r²SCAN gives an O vacancy near the interface of SiO2 on Si(001) (0.1 Å into the Si from interface 1, total charge 0, reaction: Si-Si + HF → Si-F + H-Si) (remark: one path at one site in one model; only H's modes are counted; not checked against measurements) a zero-point correction to the forward barrier (with hydrogen) of -0.149 eV, a zero-point correction to the forward barrier (with deuterium) of -0.105 eV, a zero-point correction to the reverse barrier (with hydrogen) of -0.098 eV, a zero-point correction to the reverse barrier (with deuterium) of -0.069 eV, a zero-point correction to the reaction energy (with hydrogen) of -0.051 eV and a zero-point correction to the reaction energy (with deuterium) of -0.036 eV. r²SCAN gives a near-interface Si-O bond in monoclinic HfO2(001) on a-SiO2 (0.6 Å into the amorphous SiO2 from interface 1, total charge 0, reaction: Si-O + HCl → Si-Cl + H-O) (remark: one path at one site in one model; the bonds that change differ from those named; an end point may not be fully relaxed; only H's modes are counted; not checked against measurements) a zero-point correction to the forward barrier (with hydrogen) of -0.078 eV, a zero-point correction to the forward barrier (with deuterium) of -0.055 eV, a zero-point correction to the reverse barrier (with hydrogen) of -0.155 eV, a zero-point correction to the reverse barrier (with deuterium) of -0.110 eV, a zero-point correction to the reaction energy (with hydrogen) of 0.077 eV and a zero-point correction to the reaction energy (with deuterium) of 0.055 eV.